## Al5As3P2 in R3m, no. 160
MACE-MPA-0 (machine-learned potential) results
B_0: 89 GPa

## KInC2O6 in R-3, no. 148, (0001) in-plane biaxial strain of +1.6%
PET-MAD-S 1.6 (machine-learned potential) results
strain energy: 2.348 meV/atom
mean in-plane stress σ_∥ (positive = tensile): 1.779 GPa